Calculations on Cd4MgSeTe4 (space group P1) with r2SCAN yield an atomic volume of 33.5 A^3/atom.